Calculated properties

We ran the spin-polarised Bethe-Salpeter equation (on G0W0's levels from HSE06) on FeNa6O4 in Cmc2_1, orthorhombic and found that its lowest ligand-field (d→d) transition energy in the Bethe-Salpeter approach is 0.05 eV. When double perovskite WNiCa2O6 is calculated with the spin-polarised Bethe-Salpeter equation (on G0W0's levels from HSE06), the lowest ligand-field (d→d) transition energy in the Bethe-Salpeter approach is 1.44 eV. When Na2Mn3O7 in P-1 is calculated with the spin-polarised Bethe-Salpeter equation (on G0W0's levels from HSE06), the lowest ligand-field (d→d) transition energy in the Bethe-Salpeter approach is 2.24 eV. We ran the spin-polarised Bethe-Salpeter equation (on G0W0's levels from HSE06) on YCr(BO3)2 in R-3 and found that its lowest ligand-field (d→d) transition energy in the Bethe-Salpeter approach is 1.95 eV. When VPtO4 in I4_1md, tetragonal is calculated with the spin-polarised Bethe-Salpeter equation (on G0W0's levels from HSE06), the lowest ligand-field (d→d) transition energy in the Bethe-Salpeter approach is 1.11 eV.